Simulation summary

| Formula | Symmetry | Method | Volume per atom [Å³ per atom] |
|---|---|---|---|
| GaVWO6 | P42nm | DFT (PBE) | 10.7 |